DFT results

formula  space group  system  theory  theoretical bandgap energy [eV]  expt.
indium(III) antimonide  Cmcm, no. 63  at 4 GPa  BEEF-vdW  0.00  InSb (sphalerite, F-43m) at ambient pressure: band gap = 0.17 eV (300 K, direct)
VCrPt6  P4/mmm, no. 123  -  HSE06 hybrid DFT  0.00  -
Ge3SeTe2  P3m1, no. 156  -  DFT (PBEsol)  0.45  -
Pt7Cu  Fm-3m  +1% biaxial strain in the (001) plane  HSE06 hybrid DFT  0.00  -
Sn4PbSe5  I4/m  -  BLYP  0.00  -
C6H9N3S2  P21, no. 4  -  r2SCAN+D3(BJ)  2.23  -
Ni2ZnSn4  R-3m, no. 166  -  AM05  0.00  -
Gd2Ag2In  P4/mbm, no. 127  -  HSE06 hybrid DFT  0.00  -